First-principles data

Within HSE06 hybrid DFT, AlN (wurtzite), Zn content 16.7% and Si content 16.7% of cation sites (unstressed, disorder represented by a single Al$_{32}$Zn$_8$Si$_8$N$_{48}$ quasirandom cell) (remark: the same calculation in r2SCAN+rVV10 missed its lab check) is found to have an electronic dielectric constant in the basal plane of 4.35 and an optical dielectric constant along the c-axis of 4.52.

Within r2SCAN meta-GGA, an Ir atom dissolved interstitially in amorphous WSi$_2$ (largest-void insertion with ionic relaxation, mean of the per-site values) (remark: a learned potential made the glass) is found to have a q$_{Bader}$(Ir) at the lowest-barrier saddle point of -1.60 e, a volume enclosed by the zero-flux surfaces around Ir at the lowest-barrier hop's saddle point of 20.4 Å^3, an atomic magnetic moment of Ir at the saddle of the minimum-barrier hop of 0.0 μ_B and a nearest-neighbor distance of Ir at the saddle point of the lowest-barrier hop of 2.33 angstrom.

Within LC-ωPBE-D3(BJ)/SMD//B3LYP-D4, the aqueous cleavage of the Si-O bond of Si(OH)-O at a corner of the cube Si8O12, whose other corners bear H (a cluster model of SiO2) by OH⁻ (3 additional explicit H₂O, etchant at 1 mol L⁻¹, associative reaction path) (remark: this method missed its lab check; the change with temperature is unreliable) is found to have a log10 of the per-bond transition state theory rate in s⁻¹ at 80 °C in 1 M etchant of 2.0.

Within r2SCAN meta-GGA, t-phase ZrO$_2$ (P42/nmc) doped with 6.25% La (cation-site basis) and 3.12% H (anion-site basis) (unstressed, disorder represented by a single Zr$_{30}$La$_2$O$_{62}$H$_2$ quasirandom cell) (remark: not checked against measurements) is found to have a shortest edge length of the pseudo-cubic unit cell of 5.124 angstrom, an intermediate pseudo-cubic cell parameter of 5.136 angstrom and a largest pseudocubic lattice parameter of 5.251 angstrom.

An In atom (neighbours O at 2.02, 2.02, 2.13, 2.15 and 2.17 Å; nearest metal Zn at 3.08 Å; 2.52 Å from the defect) at interstitial H (charge +1; as a hydroxyl; nearest metals In at 2.4 Å, In at 2.5 Å, Ga at 2.6 Å, In at 2.8 Å and In at 3.0 Å) in a-InGaZnO (In:Ga:Zn = 2:1:1) was studied in LAK on r2SCAN geometries (remark: such values missed their lab check, which had only other elements; a learned potential made the glass), where its nuclear quadrupole interaction constant C_Q(¹¹⁵In) equals -221 MHz and its asymmetry parameter of the nuclear quadrupole interaction equals 0.85.

Within r2SCAN (VASP), Ge_As at the (111) CTB in GaAs [F$\bar{4}$3m] (twinned by rotation, not reflection, net charge -1) is found to have a Bader charge of Ge at the site nearest the fault plane of -0.4 e, a distance from Ge on the site closest to the fault plane to its nearest Ga neighbor of 2.397 angstrom, an off-center displacement of Ge at the site closest to the fault plane of 0.00 angstrom, a Bader charge of Ge far from the fault of -0.4 e, a minimum Ge–Ga distance far from the fault plane of 2.396 angstrom and a Ge off-site displacement (far from the fault plane) of 0.00 angstrom.

the reaction MoF6* + SiH3* → MoF5* + SiH3F* on Si-terminated hexagonal MoSi2(10-11) was studied in harmonic transition-state theory on rev-vdW-DF2 (remark: this method missed its lab check on barriers; the surface itself rearranges; only an estimate, as no saddle converged; further bonds break past the saddle), where its log10(k$_f$/s⁻¹) at 200 °C, per site at unit coverages equals -5.9, its log10(k$_f$/s⁻¹) at 300 °C, per site at unit coverages equals -2.7, its log10(k$_f$/s⁻¹) at 400 °C, per site at unit coverages equals -0.4 and its log10 k$_b$ (s⁻¹ per site, unit coverages) at 300 °C equals -4.7.

Within HSE06 on r2SCAN geometries, an In atom (bonded to 5 O at 2.06 to 2.25 Å) in a-InGaZnO (In:Ga:Zn = 1:4:1) (pristine structure from quench run 2) (remark: such values missed their lab check, which had only other elements; a learned potential made the glass) is found to have a nuclear quadrupole interaction constant C_Q(¹¹⁵In) of -239 MHz.

An O atom (bonded to 1 In, 1 Ga and 2 Zn; 3.28 Å from the defect) at an O vacancy holding two H (charge +2; as one H on metal and a hydroxyl; the missing O was bonded to 2 In and 1 Ga; nearest metals Ga at 1.8 Å, In at 2.1 Å, In at 3.0 Å, Ga at 3.7 Å and Ga at 3.7 Å) in amorphous-phase InGaZnO$_4$ was studied in LAK on r2SCAN geometries (remark: such values missed their lab check; a learned potential made the glass), where its ¹⁷O quadrupolar coupling constant C_Q equals 3.42 MHz.

Within ωB97X-D3(BJ), gaseous GaMe(OSiH3)⁺ (singlet, cation of: methyl(siloxo)gallium) is found to have a R_Ga–C of 1.902 angstrom, a R_Ga–O of 1.670 angstrom and a C–Ga–O angle of 180 degrees.

Within PBEsol on r2SCAN+rVV10 geometries, rutile-structured TiO$_2$ ((100) film strained 25% of the way to the lattice of RhO2, space group Pnnm, the ideal rutile cell's axes) (remark: not checked against measurements) is found to have an average a-axis dynamical effective charge of titanium of 6.39 e, a bb component of the Born effective charge tensor averaged over Ti sites of 6.35 e, a site-averaged BEC of Ti along c of 7.63 e, an average a-axis dynamical effective charge of oxygen of -3.19 e, a bb component of the Born effective charge tensor averaged over O sites of -3.18 e and a site-averaged BEC of O along c of -3.82 e.

the gas-phase dissociative ionization e⁻ + SiH2(nPr) → SiH2⁺ + nPr + 2 e⁻ was studied in B2GP-PLYP-D3(BJ)//ωB97X-D3(BJ) (remark: not checked against measurements), where its thermochemical threshold at 0 K equals 11.54 eV.

Within r2SCAN+rVV10, a (001)-oriented SrRuO$_3$/P4mm-PbTiO$_3$/SrRuO$_3$ heterostructure with RuO$_2$-terminated electrodes under short-circuit boundary conditions (13 cation planes thick, ending in PbO, cubic perovskite SrRuO3 strained to fit the film, abrupt single-domain model, planes counted from the interface that the polarization points away from) (remark: not checked against measurements) is found to have an average cation Bader charge in cation layer 7 of 1.44 e, an average cation Bader charge in cation layer 8 of 2.31 e, an average cation Bader charge in cation layer 9 of 1.44 e, an average cation Bader charge in cation layer 10 of 2.31 e, an average cation Bader charge in cation layer 11 of 1.43 e and an average cation Bader charge in cation layer 12 of 2.30 e.

The reaction [C2H3O2]* + Mo(C6H6)2 → [C2H3O2]Mo(C6H6)* + C6H6 at a full inhibitor layer of acetic acid (bound by AcOH + OH* → C2H3O2* + H2O; 3.4 per nm²) on a-SiO$_2$ slab with 4.1 surface OH per nm² (surface cell area 1.45 nm²) was studied in HSE06-D3(BJ)//r2SCAN+rVV10 (remark: not checked against measurements; from a constrained structure, not a true saddle; one patch of a glass that a learned potential made; the slab has a lower form), where its activation barrier from the adsorbed state equals 2.23 eV.

Within optB88-vdW//r2SCAN+rVV10, the reaction RuO4 → RuO3* + O* at a full inhibitor layer of acetylacetone (enol) (bound by Hacac → C5H7O2* + ½ H2; 3.4 per nm²) on TiN(100) (clean surface) (surface cell area 1.78 nm²) (remark: not checked against measurements) is found to have an energy of the adsorbed products relative to the separated reactants of -2.73 eV.

Na$_{\mathrm{Al}}$ in ordered Ga$_{0.125}$Al$_{0.875}$N [Cm] (ordered-alloy cell, site 2a, N coordination number 4, mean interatomic distance to these N atoms 1.90 Å) was studied in HSE06 hybrid DFT (remark: a lower state may be missing; the host's gap may be too narrow), where its (-/2-) charge transition level above the VBM equals 1.82 eV and its (-/2-) charge transition level below the CBM equals 3.41 eV.

Within ωB97X-D3(BJ), the transition state of the gas-phase reaction HN(CH3)2 + Si(NH2)4 → NH3 + Si(NH2)3(N(CH3)2) (singlet path; second reactant: a molecular model of an amino group; surface modeled: silicon nitride) is found to have an imaginary-mode wavenumber (magnitude) of 1280 cm-1 and a Hirshfeld partial charge summed over the first reactant's atoms of 0.11 e.

Within DFT (PBEsol), monoclinic (P21/c) HfO2 with Ta on 12.5% of the cation sites and compensating vacancies on 3.12% of the cation sites (stress-free, one quasi-random Hf27Ta4O64 cell) (remark: not checked against measurements) is found to have a relative energy (polar Pca2_1 phase = 0) of -65.9 meV per formula unit.

Within optB88-vdW//r2SCAN+rVV10, (cyclopentadienyl)tris(dimethylamido)hafnium adsorbed on a full inhibitor layer of butylamine (bound by BuNH2 → C4H10N* + ½ H2; 6.1 per nm²), less one molecule per cell, on Cu (111), bare (surface cell area 1.48 nm²) (remark: not checked against measurements) is found to have a molecular adsorption energy (negative if bound) of -0.78 eV.

COOH adsorbed on Rh(111) with a precoverage of 6.0 CO nm⁻² (supercell area of 1.01 nm²) was studied in rev-vdW-DF2 (remark: this method missed its lab check on clean surfaces), where its energy of formation from H$_2$O(g), CH$_4$(g) and H$_2$(g) equals 1.11 eV and its ΔE$_{ads}$ relative to the clean surface (positive = weaker adsorption) equals -0.05 eV.

Within HSE06 hybrid DFT, Ga$_{\mathrm{Al}}$ in alpha-Al$_2$O$_3$ [R$\bar{3}$c] (charge +1, spin 1/2, about C1 symmetry, nucleus: O with 4 Al at 1.89 to 2.08 Å, 2.4 Å from the atom with the most spin) is found to have a ¹⁷O hyperfine coupling (A$_{xx}$ + A$_{yy}$ + A$_{zz}$)/3 of -35.1 MHz, a ¹⁷O dipolar hyperfine coupling T (A∥ = a$_{iso}$ + 2T) of -49.5 MHz, an oxygen-17 quadrupole coupling constant (QCC) of -3.59 MHz, a nuclear quadrupole coupling asymmetry η of 0.37, a net unpaired spin inside the atomic Voronoi polyhedron of 0.295 electrons and a spin-up minus spin-down s occupation in the atom's PAW sphere of 0.007 electrons.

The mean spectrum of 32 random O atoms in amorphous In-Ga-Zn oxide (In:Ga:Zn = 1:1:4) (defect-free, 1 eV broadening, energy scale calibrated to ZnO's measured peak) was studied in LAK with a full core hole on r2SCAN geometries (remark: not checked against measurements; a learned potential made the glass), where its oxygen K-shell absorption cross-section σ at the spectrum's only peak equals 0.93 Mb.

A Ga atom (bonded to 5 O; to 4 O without the defect; 2.46 Å from the defect) at an O vacancy holding two H (charge +2; as one H on metal and a hydroxyl; the missing O was bonded to 1 In and 3 Zn; nearest metals In at 2.0 Å, Zn at 2.1 Å, Zn at 2.3 Å, Zn at 2.8 Å and Zn at 3.1 Å) in a-InGaZnO (In:Ga:Zn = 3:1:1) was studied in HSE06 on r2SCAN geometries (remark: such values missed their lab check; a learned potential made the glass), where its quadrupole interaction constant C_Q of the ⁷¹Ga nucleus equals -14.9 MHz.

a free-standing (110) film of 4 cation layers cut from tetragonal (P42/nmc) HfO2 (indexed on a 3.6 × 3.6 × 5.2 Å cell, with 2 × (O replaced by 2 F) on each face per 26 Å² cell) was studied in r2SCAN+rVV10 (remark: not checked against measurements; the film left that phase as it relaxed, and what it became depends on the search), where its surface excess energy per unit area, averaged over the top and bottom surfaces and referenced to the crystal and free HF and H$_2$O at 0 K equals -1.611 J/m2, its E − E$_{ref}$ (ref.: bulk monoclinic P21/c with isolated HF and H$_2$O at 0 K) equals -525.7 meV per cation and its absolute electrostatic potential energy difference between the vacuum regions on either side of the slab equals 0.00 eV.